According to HSE06, a Tc-on-Si substitution (Tc_Si) in α-quartz SiO2 (charge -1, spin 2, about C2 symmetry, nucleus: O with 2 Si at 1.61 to 1.63 Å, 4.24 Å from the atom with the most spin, mean of 2 alike) has a principal ¹⁷O hyperfine value (smallest in size) of -0.28 MHz, a principal ¹⁷O hyperfine value (middle in size) of -0.35 MHz, a principal ¹⁷O hyperfine value (largest in size) of -1.27 MHz and a core-polarization part of the isotropic ¹⁷O hyperfine coupling of 0.17 MHz.

At the HSE06 level, an Y-on-Hf substitution neighboring an Y-on-Hf substitution (Y_Hf–Y_Hf) in ferroelectric orthorhombic HfO2 (charge -1, spin 1/2, about C1 symmetry, nucleus: O with 2 Hf at 2.05 to 2.09 Å and 2 Y at 2.19 to 3.02 Å, 2.67 Å from the atom with the most spin) (remark: this charge is never the stable one; the electron may be partly the host's own) shows a principal ¹⁷O hyperfine value (smallest in size) of -0.04 MHz, a principal ¹⁷O hyperfine value (middle in size) of 0.27 MHz, a principal ¹⁷O hyperfine value (largest in size) of -27.5 MHz and a core-polarization part of the isotropic ¹⁷O hyperfine coupling of 7.67 MHz.

According to HSE06, an interstitial H atom neighboring a Ti-on-Hf substitution (H_i–Ti_Hf) in hafnium zirconium oxide (HfZrO4) [Pc, monoclinic] (polar orthorhombic phase, Hf and Zr in alternate (001) planes, charge -2, spin 1/2, about C1 symmetry, nucleus: O with 2 Zr at 2.10 to 2.22 Å, 1 Ti at 2.14 Å and 1 Hf at 2.25 Å, 2.14 Å from the atom with the most spin) has a principal ¹⁷O hyperfine value (smallest in size) of 0.18 MHz, a principal ¹⁷O hyperfine value (middle in size) of 3.41 MHz, a principal ¹⁷O hyperfine value (largest in size) of 4.09 MHz and a core-polarization part of the isotropic ¹⁷O hyperfine coupling of -0.50 MHz.

According to HSE06, an interstitial H atom neighboring a F-on-O substitution (H_i–F_O) in theta-Al2O3 (charge -1, spin 1/2, on the O site with 3 Al at a mean 1.83 Å, about C1 symmetry, nucleus: O with 3 Al at 1.78 to 1.85 Å, 3.37 Å from the atom with the most spin) (remark: this charge is never the stable one) has a principal ¹⁷O hyperfine value (smallest in size) of -73.8 MHz, a principal ¹⁷O hyperfine value (middle in size) of -74.3 MHz, a principal ¹⁷O hyperfine value (largest in size) of -89.2 MHz and a core-polarization part of the isotropic ¹⁷O hyperfine coupling of 2.46 MHz.